Simulation summary

HfO2 (Pca21), Al on Hf's site next to Ta on Hf's site, charge -1, spin 1/2, about C1 symmetry, nucleus: Hf with 7 O at 2.03 to 2.29 Å, 3.46 Å from the atom with the most spin
functional: DD-PBE0 on HSE06 geometries
remark: the electron may be partly the host's own
spin-up minus spin-down electron count in the atom's Voronoi cell: 0.003 electrons

4H-SiC (P63mc), interstitial Ta, 4H polytype, charge +2, spin 1/2, about Cs symmetry, nucleus: Si with 4 C at 1.84 to 2.01 Å and 1 Ta at 2.51 Å, 2.51 Å from the atom with the most spin, mean of 2 alike
functional: DD-PBE0 on HSE06 geometries
spin-up minus spin-down electron count in the atom's Voronoi cell: 0.036 electrons

diamond cubic silicon (Fd3̄m), calcium at an interstitial site, charge 0, spin 1, about C3v symmetry, nucleus: Si with 4 Si at 2.35 to 2.36 Å, 5.99 Å from the atom with the most spin, mean of 3 alike
functional: r2SCAN on HSE06 geometries
remark: probably depends on the cell's size
spin-up minus spin-down electron count in the atom's Voronoi cell: 0.008 electrons